Computed values

According to DFT-HSE06, triclinic CsAg3F6 [No. 1] has a theoretical Eg^dir of 2.19 eV. At the DFT-HSE06 level, monoclinic La2NiGaO6 [No. 12] shows a max abs(m) in Ni atomic spheres of 0.93 μ_B. According to r2SCAN+rVV10, hexagonal Y3HfSb5 [No. 193] has a Vzz(Y) of 1.54 ×10²¹ V/m², an Y quadrupolar asymmetry parameter ηQ of 0.75, a Vzz(Hf) of -18.8 ×10²¹ V/m², a Hf quadrupolar asymmetry parameter ηQ of 0.00, a magnitude of CQ(Hf) of 1530 MHz and a highest Hf NQR frequency of 328 MHz. At the DFT-r2SCAN level, hexagonal Y3Mg3PdGe2 [No. 189] shows an elastic stiffness constant C11 of 133 GPa, an elastic stiffness constant C12 of 34.5 GPa, an elastic stiffness constant C13 of 55.2 GPa, an elastic stiffness constant C33 of 127 GPa and an elastic stiffness constant C44 of 71.3 GPa.